With HSE06 (partly with r2SCAN force constants) + T-matrix and Boltzmann transport, we obtain for the point defect S$_{C}$ in 3C-SiC (F$\bar{4}$3m, #216) (net charge +1, 1 unpaired e⁻, 1E20 defects/cc, free-carrier scattering omitted) (remark: the same calculation in r2SCAN missed its lab check on dopants that give free carriers; the defect's scattering is probably a little low; leaves out scattering by the defect's spin or reorientation; may not be converged in the phonon mesh) a lattice thermal conductivity at 300 K with defect scattering from force-constant changes only of 362 W/(m K).
Calculations on the point defect Cu$_{i}$ in monoclinic HfO$_{2}$ (P2$_{1}$/c, #14) (q = +1, defect density 1×10²⁰ cm⁻³, without phonon-carrier scattering, orientational average) with PBEsol (partly with r2SCAN force constants) + T-matrix and Boltzmann transport (remark: the same calculation in r2SCAN missed its lab check on dopants that give free carriers; the defect's scattering is probably a little low; the host's anharmonic force constants fit less well than usual) yield a κ$_{L}$ (300 K, massless defect, IFC perturbation only) of 11.7 W/(m K).
Calculations on the point defect Sb$_{Zn}$ in cubic ZnTe (F$\bar{4}$3m, #216) (N$_{defect}$ = 1e20 cm^-3, charge state +1, free-carrier scattering omitted) with PBEsol (partly with r2SCAN force constants) + T-matrix and Boltzmann transport (remark: the same calculation in r2SCAN missed its lab check on dopants that give free carriers; the defect's scattering is probably a little low; from a small supercell, whose images affect the defect strongly) yield a κ$_{L}$ (300 K, boundary MFP 20 nm) of 2.21 W/(m K), a κ$_{L}$ (300 K, boundary MFP 100 nm) of 3.83 W/(m K) and a κ$_{L}$ (300 K, boundary MFP 1000 nm) of 5.72 W/(m K).
With HSE06 (partly with r2SCAN force constants) + T-matrix and Boltzmann transport, we obtain for the point defect Mn$_{Ga}$ in beta-Ga$_{2}$O$_{3}$ (C2/m, #12) (octahedrally coordinated Ga site, +1 charge state, spin with 3 unpaired electrons, without carrier scattering, 1e20 cm⁻³ defects, averaged over crystal directions) (remark: the same calculation in r2SCAN missed its lab check on dopants that give free carriers; the defect's scattering is probably a little low; leaves out scattering by the defect's spin or reorientation) a lattice thermal conductivity at 300 K with defect scattering from force-constant changes only of 15.6 W/(m K).
Calculations on the point defect As$_{Ga}$ in rhombohedral GaInZnO$_{4}$ (R3m, #160) (ordered host, 1×10²⁰ defects per cm³ in charge state +2, excluding free-carrier scattering) with HSE06 (partly with r2SCAN force constants) + T-matrix and Boltzmann transport (remark: the same calculation in r2SCAN missed its lab check on dopants that give free carriers; the defect's scattering is probably a little low; the real, disordered material conducts heat much less well) yield a lattice thermal conductivity along the c axis at 300 K of 16.8 W/(m K).
Calculations on S on O's site in rutile SnO2 (P42/mnm) (neutral, 1e20 defects/cm³, averaged over directions) with HSE06 (partly with r2SCAN force constants) + T-matrix and Boltzmann transport (remark: the same calculation in r2SCAN missed its lab check) yield a lattice thermal conductivity κ$_{L}$ at 300 K in the mass-only approximation for defect scattering of 46.7 W/(m K) and a lattice thermal conductivity at 300 K with defect scattering from force-constant changes only of 36.9 W/(m K).
With r2SCAN + T-matrix and Boltzmann transport, we obtain for interstitial Na in C (Fd-3m) (charge -1, no free-carrier scattering, 1e20 defects/cm³) (remark: this method missed its lab check on dopants that give free carriers) a κ$_{L}$ (300 K, boundary MFP 20 nm) of 53.5 W/(m K), a κ$_{L}$ (300 K, boundary MFP 100 nm) of 117 W/(m K) and a κ$_{L}$ (300 K, boundary MFP 1000 nm) of 198 W/(m K).
Calculations on the point defect Co$_{Al}$ in wurtzite AlN (q = +1, S = 5/2, without phonon–carrier scattering, orientational average) with PBEsol (partly with r2SCAN force constants) + T-matrix and Boltzmann transport (remark: the same calculation in r2SCAN missed its lab check on dopants that give free carriers; the defect's scattering is probably a little low; leaves out scattering by the defect's spin or reorientation) yield a lattice thermal conductivity κ$_{L}$ (300 K, 1e17 defects/cm³) of 312 W/(m K), a κ$_{ph}$ (T = 300 K, n$_{def}$ = 1 × 10¹⁸ cm⁻³) of 308 W/(m K), a κ$_{ph}$ (T = 300 K, n$_{def}$ = 1 × 10¹⁹ cm⁻³) of 276 W/(m K), a κ$_{ph}$ (T = 300 K, N$_{def}$ = 1 × 10²⁰ cm⁻³) of 168 W/(m K) and a lattice thermal conductivity κ$_{L}$ (300 K, 1e21 defects/cm³) of 65.3 W/(m K).
With HSE06 (partly with r2SCAN force constants) + T-matrix and Boltzmann transport, we obtain for the point defect K$_{Si}$ in diamond cubic Si (Fd$\bar{3}$m, #227) (charge state 0, 1 unpaired spin, K displaced from the lattice site) (remark: the same calculation in r2SCAN missed its lab check; leaves out scattering by the defect's spin or reorientation; rough, as it's largely extrapolated to long waves; from a small supercell, whose images affect the defect strongly; rough, as an atom is too loosely held to be harmonic) a lattice thermal conductivity κ$_{L}$ (300 K, 1e21 defects/cm³) of 18.2 W/(m K).
Calculations on the point defect N$_{i}$ in zinc-blende Ge$_{0.5}$Si$_{0.5}$ (ordered host, defect in charge state +1, excluding free-carrier scattering) with HSE06 (partly with r2SCAN force constants) + T-matrix and Boltzmann transport (remark: the same calculation in r2SCAN missed its lab check on dopants that give free carriers; rough, as its electronic state depends on the k-points; the real, disordered material conducts heat much less well) yield a lattice thermal conductivity κ$_{L}$ (300 K, 1e17 defects/cm³) of 131 W/(m K), a κ$_{ph}$ (T = 300 K, n$_{def}$ = 1 × 10¹⁸ cm⁻³) of 122 W/(m K), a κ$_{ph}$ (T = 300 K, n$_{def}$ = 1 × 10¹⁹ cm⁻³) of 92.0 W/(m K), a κ$_{ph}$ (T = 300 K, N$_{def}$ = 1 × 10²⁰ cm⁻³) of 43.0 W/(m K) and a lattice thermal conductivity κ$_{L}$ (300 K, 1e21 defects/cm³) of 15.5 W/(m K).
With r2SCAN + T-matrix and Boltzmann transport, we obtain for the point defect Ru$_{Zn}$ in wurtzite ZnO (P6$_{3}$mc, #186) (q = +2, defect density 1×10²⁰ cm⁻³, without phonon-carrier scattering, orientational average) (remark: this method missed its lab check on dopants that give free carriers; the defect's scattering is probably a little low) a lattice thermal conductivity at 300 K with defect scattering from force-constant changes only of 27.3 W/(m K).
Calculations on the point defect Fe$_{i}$ in β-Si$_{3}$N$_{4}$ (defect charge +2, spin moment 4 μ$_{B}$, concentration 1·10²⁰ cm⁻³, neglecting scattering by free electrons and holes) with r2SCAN + T-matrix and Boltzmann transport (remark: this method missed its lab check on dopants that give free carriers; the defect's scattering is probably a little low; leaves out scattering by the defect's spin or reorientation; this method makes the pure crystal's conductivity far too high; rough, as an atom is too loosely held to be harmonic) yield a 300 K lattice thermal conductivity k$_{⊥c}$ of 96.1 W/(m K) and a lattice thermal conductivity along the c axis at 300 K of 211 W/(m K).
Calculations on the point defect Fe$_{i}$ in alpha-Al$_{2}$O$_{3}$ (R$\bar{3}$c, #167) (orientation-averaged, 1E20 defects/cm3, defect charge +3 e, 1 unpaired e⁻, free-carrier scattering not included) with PBEsol (partly with r2SCAN force constants) + T-matrix and Boltzmann transport (remark: the same calculation in r2SCAN missed its lab check on dopants that give free carriers; the defect's scattering is probably a little low; leaves out scattering by the defect's spin or reorientation; sensitive to a small gap between the defect's levels) yield a κ$_{L}$ (300 K, massless defect, IFC perturbation only) of 27.6 W/(m K).
With r2SCAN + T-matrix and Boltzmann transport, we obtain for the point defect Ca$_{In}$ in bixbyite In$_{2}$O$_{3}$ (Ia$\bar{3}$, #206) (In(C2) site, q = +1, without phonon-carrier scattering, n$_{def}$ = 1e20 cm⁻³) (remark: this method missed its lab check on dopants that give free carriers) a lattice thermal conductivity κ$_{L}$ at 300 K in the mass-only approximation for defect scattering of 13.0 W/(m K).
Calculations on interstitial Ti in zinc-blende BP (F-43m) (charge +1, 3 unpaired electrons, no free-carrier scattering, 1e20 defects/cm³) with HSE06 (partly with r2SCAN force constants) + T-matrix and Boltzmann transport (remark: the same calculation in r2SCAN missed its lab check on dopants that give free carriers; leaves out scattering by the defect's spin or reorientation) yield a κ$_{L}$ (300 K, massless defect, IFC perturbation only) of 270 W/(m K).
With PBEsol (partly with r2SCAN force constants) + T-matrix and Boltzmann transport, we obtain for the point defect Pt$_{Ga}$ in wurtzite GaN (1 × 10^20 defects per cm^3, each with charge -1 and 2 unpaired electrons, no scattering by free carriers, mean over crystal directions) (remark: the same calculation in r2SCAN missed its lab check on dopants that give free carriers; the defect's scattering is probably a little low; leaves out scattering by the defect's spin or reorientation) a κ$_{L}$ (300 K, boundary MFP 20 nm) of 14.7 W/(m K), a κ$_{L}$ (300 K, boundary MFP 100 nm) of 28.8 W/(m K) and a κ$_{L}$ (300 K, boundary MFP 1000 nm) of 42.4 W/(m K).
With r2SCAN + T-matrix and Boltzmann transport, we obtain for the point defect S$_{As}$ in cubic BAs (F$\bar{4}$3m, #216) (neutral charge state, 1 unpaired electron, defect concentration 1 × 10²⁰ cm⁻³) (remark: this method missed its lab check; leaves out scattering by the defect's spin or reorientation) a κ$_{L}$ (300 K, boundary MFP 20 nm) of 19.5 W/(m K), a κ$_{L}$ (300 K, boundary MFP 100 nm) of 53.3 W/(m K) and a κ$_{L}$ (300 K, boundary MFP 1000 nm) of 105 W/(m K).
With r2SCAN + T-matrix and Boltzmann transport, we obtain for the point defect Ge$_{Zn}$ in cubic ZnSe (neutral defects at 1e20 cm⁻³) (remark: this method missed its lab check) a κ$_{L}$ (300 K, boundary MFP 20 nm) of 3.37 W/(m K), a κ$_{L}$ (300 K, boundary MFP 100 nm) of 5.65 W/(m K) and a κ$_{L}$ (300 K, boundary MFP 1000 nm) of 7.97 W/(m K).
With r2SCAN + T-matrix and Boltzmann transport, we obtain for the point defect O$_{i}$ in wurtzite InN (P6$_{3}$mc, #186) (+1 charge state with 1 unpaired spin, without phonon-carrier scattering, isotropic average) (remark: this method missed its lab check on dopants that give free carriers; the defect's scattering is probably a little low; leaves out scattering by the defect's spin or reorientation; rough, as an atom is too loosely held to be harmonic) a lattice thermal conductivity κ$_{L}$ (300 K, 1e17 defects/cm³) of 118 W/(m K), a κ$_{ph}$ (T = 300 K, n$_{def}$ = 1 × 10¹⁸ cm⁻³) of 116 W/(m K), a κ$_{ph}$ (T = 300 K, n$_{def}$ = 1 × 10¹⁹ cm⁻³) of 100 W/(m K), a κ$_{ph}$ (T = 300 K, N$_{def}$ = 1 × 10²⁰ cm⁻³) of 55.3 W/(m K) and a lattice thermal conductivity κ$_{L}$ (300 K, 1e21 defects/cm³) of 20.0 W/(m K).
Calculations on the point defect Fe$_{B}$ in cubic BN (F$\bar{4}$3m, #216) (defect charge -2, spin moment 3 μ$_{B}$, concentration 1·10²⁰ cm⁻³, neglecting scattering by free electrons and holes) with r2SCAN + T-matrix and Boltzmann transport (remark: this method missed its lab check on dopants that give free carriers; the defect's scattering is probably a little low; leaves out scattering by the defect's spin or reorientation) yield a lattice thermal conductivity at 300 K with defect scattering from force-constant changes only of 403 W/(m K).
Calculations on the point defect Cr$_{In}$ in zinc-blende InP (F$\bar{4}$3m, #216) (neutral defect with 3 unpaired electrons) with PBEsol (partly with r2SCAN force constants) + T-matrix and Boltzmann transport (remark: the same calculation in r2SCAN missed its lab check; leaves out scattering by the defect's spin or reorientation; rough, as its electronic state depends on the k-points; sensitive to a small gap between the defect's levels) yield a lattice thermal conductivity κ$_{L}$ (300 K, 1e17 defects/cm³) of 50.5 W/(m K), a κ$_{ph}$ (T = 300 K, n$_{def}$ = 1 × 10¹⁸ cm⁻³) of 46.2 W/(m K), a κ$_{ph}$ (T = 300 K, n$_{def}$ = 1 × 10¹⁹ cm⁻³) of 30.1 W/(m K) and a κ$_{ph}$ (T = 300 K, N$_{def}$ = 1 × 10²⁰ cm⁻³) of 11.3 W/(m K).
Calculations on the point defect Cl$_{P}$ in 3C-GaP (charge-neutral defect, Cl displaced from the lattice site after relaxation) with PBEsol (partly with r2SCAN force constants) + T-matrix and Boltzmann transport (remark: the same calculation in r2SCAN missed its lab check; rough, as an atom is too loosely held to be harmonic) yield a lattice thermal conductivity κ$_{L}$ (300 K, 1e17 defects/cm³) of 94.9 W/(m K), a κ$_{ph}$ (T = 300 K, n$_{def}$ = 1 × 10¹⁸ cm⁻³) of 82.9 W/(m K), a κ$_{ph}$ (T = 300 K, n$_{def}$ = 1 × 10¹⁹ cm⁻³) of 52.7 W/(m K) and a κ$_{ph}$ (T = 300 K, N$_{def}$ = 1 × 10²⁰ cm⁻³) of 22.8 W/(m K).
With HSE06 (partly with r2SCAN force constants) + T-matrix and Boltzmann transport, we obtain for the point defect Ge$_{Zr}$ in monoclinic ZrO$_{2}$ (P2$_{1}$/c, #14) (neutral defect, directionally averaged) (remark: the same calculation in r2SCAN missed its lab check; the host's anharmonic force constants fit less well than usual) a lattice thermal conductivity κ$_{L}$ (300 K, 1e17 defects/cm³) of 10.6 W/(m K), a κ$_{ph}$ (T = 300 K, n$_{def}$ = 1 × 10¹⁸ cm⁻³) of 10.6 W/(m K), a κ$_{ph}$ (T = 300 K, n$_{def}$ = 1 × 10¹⁹ cm⁻³) of 10.4 W/(m K), a κ$_{ph}$ (T = 300 K, N$_{def}$ = 1 × 10²⁰ cm⁻³) of 9.20 W/(m K) and a lattice thermal conductivity κ$_{L}$ (300 K, 1e21 defects/cm³) of 5.69 W/(m K).
Calculations on the point defect C$_{i}$ in cubic MgO (Fm$\bar{3}$m, #225) (N$_{defect}$ = 1e20 cm^-3, charge state +4, free-carrier scattering omitted) with r2SCAN + T-matrix and Boltzmann transport (remark: this method missed its lab check on dopants that give free carriers; the defect's scattering is probably a little low) yield a κ$_{L}$ (300 K, boundary MFP 20 nm) of 13.2 W/(m K), a κ$_{L}$ (300 K, boundary MFP 100 nm) of 19.1 W/(m K) and a κ$_{L}$ (300 K, boundary MFP 1000 nm) of 25.5 W/(m K).
Calculations on the point defect Ga$_{Be}$ in wurtzite BeO (charge state -1, free-carrier scattering neglected, directionally averaged) with PBEsol (partly with r2SCAN force constants) + T-matrix and Boltzmann transport (remark: the same calculation in r2SCAN missed its lab check on dopants that give free carriers; the defect's scattering is probably a little low) yield a lattice thermal conductivity κ$_{L}$ (300 K, 1e17 defects/cm³) of 370 W/(m K), a κ$_{ph}$ (T = 300 K, n$_{def}$ = 1 × 10¹⁸ cm⁻³) of 359 W/(m K), a κ$_{ph}$ (T = 300 K, n$_{def}$ = 1 × 10¹⁹ cm⁻³) of 288 W/(m K), a κ$_{ph}$ (T = 300 K, N$_{def}$ = 1 × 10²⁰ cm⁻³) of 115 W/(m K) and a lattice thermal conductivity κ$_{L}$ (300 K, 1e21 defects/cm³) of 27.4 W/(m K).